DFT (r2SCAN) predicts that BrF6LiRb2 (Pmmn, no. 59) has a hole effective mass along [010] of 9.6 m₀ and a hole eff. mass (a direction) of 11 m₀.
r²SCAN+U predicts that La4FeGa3O12 (P-1) has a m*h (∥ [110]) of 0.99 m₀ and an effective mass of holes at an angle of 13° to [101] of 15 m₀.
r²SCAN+rVV10 predicts that CaGaSb (Pnma, no. 62) has an effective mass of holes in the c direction of 0.15 m₀, a hole eff. mass (a direction) of 0.27 m₀ and a hole effective mass along [010] of 0.84 m₀.
r²SCAN+rVV10 predicts that RbKAgSb (P21/m) has an effective mass of holes along c* of 2.2 m₀, a hole effective mass along [010] of 2.8 m₀ and a hole eff. mass (a direction) of 5.4 m₀.
r²SCAN+U predicts that CoF5Fr2 (Pmmm, no. 47) has an effective mass of holes in the c direction of 44 m₀.
DFT (r2SCAN) predicts that Rb2GdDyO4 (P-3m1) has an effective hole mass parallel to the ab plane of 2.8 m₀.
r²SCAN+U gives Na4Ni3Sb2O10 (C2/m) a hole effective mass along [010] of 36 m₀.
DFT (r2SCAN) predicts that O4PuSr (C2/m, no. 12) has a hole effective mass at 5° from the a* axis of 1.1 m₀, a hole effective mass along [010] of 2.5 m₀ and a hole effective mass at 5° from the c axis of 2.9 m₀.